Calculated properties

With r²SCAN, we obtain for an ordered substitutional alloy with Sc occupying 1/4 of the Ga sites in GaN (space group P6₃mc, no. 186) (wurtzite, charge-neutral Ga₃ScN₄ cell, space group P3m1, Sc occupying entire (0001) planes, (101̄0)[1̄21̄0] shear with all other stress components relaxed) (remark: a metastable form, as the cell has a lower one with no load) a shortest Ga–N bond length at peak stress among bonds present in the unstrained crystal of 1.93 Å, a d_max(Ga–N) at peak stress over pairs that are neighbors at zero strain of 2.05 Å, a shortest Sc–N bond length at peak stress among bonds present in the unstrained crystal of 2.03 Å and a d_max(Sc–N) at peak stress over pairs that are neighbors at zero strain of 2.12 Å.